Simulation summary

When the reaction O(surface) + 1/2 S2(g) → S(surface) + 1/2 O2(g) on initially bare MgO(100) after substitution of 8.5 O/nm² by S (1.41 nm^2 surface supercell) is calculated with r2SCAN+rVV10 (remark: not checked against measurements; a rebuilt layer, which a real surface needn't reach), the mean reaction energy (from zero up to this coverage) is 2.49 eV.

We ran RPBE//r2SCAN+rVV10 on the reaction 1/2 S2(g) → S(surface) on ZrN(100) + 2.4 S/nm² (adsorbed on the bare surface) (0.84 nm^2 surface supercell) (remark: not checked against measurements) and found that its mean reaction energy (from zero up to this coverage) is -1.83 eV and its mean reaction energy (from 1.2 per nm² up to this coverage) is -1.69 eV.

When the reaction H(g) → H(surface) on initially clean, unterminated 4H-SiC(11-20) after adsorbing 14.9 nm⁻² of H (1.07 nm^2 surface supercell) is calculated with HSE06//r2SCAN+rVV10 (remark: r2SCAN+rVV10 missed its lab check on metals), the mean reaction energy (from zero up to this coverage) is -3.57 eV.

When the reaction H(surface) + 1/2 Cl2(g) → Cl(surface) + 1/2 H2(g) on diamond(111), with one H on each top C atom, after replacing 18.3 H per nm² by Cl (0.88 nm^2 surface supercell) is calculated with HSE06//r2SCAN+rVV10 (remark: r2SCAN+rVV10 missed its lab check on metals; a rebuilt layer, which a real surface needn't reach), the mean reaction energy (from zero up to this coverage) is 1.45 eV.

When the reaction OH(surface) + 1/2 Cl2(g) → Cl(surface) + 1/2 O2(g) + 1/2 H2(g) on reconstructed hydroxylated tetragonal SrTiO3(001) with SrO termination, μ2-OH bridging two Sr plus lattice OH, after substitution of 0.8 OH/nm² by Cl (1.21 nm^2 surface supercell) is calculated with rev-vdW-DF2//r2SCAN+rVV10 (remark: not checked against measurements), the mean reaction energy (from zero up to this coverage) is 0.54 eV.

We ran r2SCAN+rVV10 on the reaction H2O(g) → O(surface) + H2(g) on Ge(100)-(2×1)-H with H–Ge–Ge–H dimers, after uptake of 1.6 O per nm² (1.28 nm^2 surface supercell) (remark: this method missed its lab check on metals; a rebuilt layer, which a real surface needn't reach) and found that its mean reaction energy (from zero up to this coverage) is -0.14 eV.

When the reaction O(surface) + 2 HF(g) → 2 F(surface) + H2O(g) on fluorinated anatase TiO2(101) (5.2 nm⁻² terminal F, 5.2 nm⁻² bridging F) after O→F exchange of 5.2 O nm⁻², 2 F per O (1.16 nm^2 surface supercell) is calculated with HSE06//r2SCAN+rVV10 (remark: not checked against measurements; a rebuilt layer, which a real surface needn't reach), the mean reaction energy (from zero up to this coverage) is -0.80 eV and the mean reaction energy (from 3.4 per nm² up to this coverage) is -0.98 eV.

We ran RPBE//r2SCAN+rVV10 on the reaction OH(surface) + HCl(g) → Cl(surface) + H2O(g) on α-quartz SiO2(10-10) with 7.6 vicinal silanols per nm², after replacing 5.3 OH per nm² by Cl (1.31 nm^2 surface supercell) (remark: not checked against measurements) and found that its mean reaction energy (from zero up to this coverage) is 0.48 eV and its mean reaction energy (from 2.3 per nm² up to this coverage) is 0.46 eV.

We ran HSE06//r2SCAN+rVV10 on the reaction HCl(g) → HCl(surface, split or whole) on GaN(10-10) terminated by one NH2 per top Ga and one H per top N, loaded with 8.1 HCl/nm² (0.99 nm^2 surface supercell) (remark: not checked against measurements) and found that its mean reaction energy (from zero up to this coverage) is -1.28 eV and its mean reaction energy (from 6.1 per nm² up to this coverage) is -1.38 eV.